DFT results

- CsTiON [Pca21]: r2SCAN shifted to the HSE06 gap refractive index in the long-wavelength limit 2.08, ion-clamped dielectric constant 4.32, real refractive index (589 nm) 2.15, birefringence in the long-wavelength limit 0.034, refractive-index anisotropy at 589 nm 0.053, Abbe no. 20